{"formula": "reaction MoF6(g) + 7/2 SiH3N(CH3)2(g) → MoSi2(s) + 3/2 SiF4(g) + 7/2 CH3NCH2(g) + 7 H2(g)", "xc": "RPBE//rev-vdW-DF2", "remark": "this method missed its lab check, putting depositions too far uphill", "electronic reaction energy ΔEr [eV]": -3.05, "reaction Gibbs energy at 200 °C with all gaseous species at partial pressures of 1 bar [eV]": -8.08, "reaction Gibbs energy at 300 °C with all gaseous species at partial pressures of 1 bar [eV]": -8.95, "reaction Gibbs energy at 400 °C with all gaseous species at partial pressures of 1 bar [eV]": -9.85}